Computed values

r2SCAN meta-GGA gives Cd3Rh4Sc (I4/mmm, tetragonal) a density of 10.16 g cm⁻³, a formation energy ΔE_cp relative to the most competing phases of 16 meV atom⁻¹, an E_coh per atom of 4.04 eV per atom and a DOS at the Fermi level of 0.40 per eV per atom.
r2SCAN meta-GGA predicts that Ga4Pd3Y2 (Pbcn, orthorhombic) has a density of 8.00 g cm⁻³, a formation energy ΔE_cp relative to the most competing phases of 47 meV atom⁻¹, an E_coh per atom of 4.35 eV per atom and a DOS at the Fermi level of 0.46 per eV per atom.